Calculated properties

r2SCAN meta-GGA predicts that the bcc W(100) surface with randomly deposited O at a coverage of 3.7 atoms/nm² after annealing (mean of 2 samples, 161 Å² surface cell) (remark: the bare face reconstructs in this cell) has a mean W-O bond length at the interface with the substrate, added-atom bonds only of 1.94 angstrom.

r2SCAN meta-GGA gives bcc W(110) under a thin melt-quenched SiO2 layer (layer of 40 atoms per nm², mean of 2 samples, 114 Å² surface cell) (remark: a learned potential made the layer) a mean W-O bond length at the interface with the substrate, added-atom bonds only of 2.13 angstrom and a mean W-Si bond length at the interface with the substrate, added-atom bonds only of 2.67 angstrom.